{"compound": "NZP-type SrZr₄(PO₄)₆", "method": "r²SCAN", "shortest P–O distance [Å]": 1.52, "shortest Zr–O distance [Å]": 2.02, "shortest Sr–O distance [Å]": 2.60}
{"compound": "Cu₃AsS₄", "space_group": "Pmn2₁", "method": "r²SCAN", "E_above_hull [meV atom⁻¹]": 24, "crystal binding energy relative to isolated atoms [eV/atom]": 3.58, "calculated density [g/cm^3]": 4.52, "observed": "density 4.45 g/cm³ (enargite, specific gravity)"}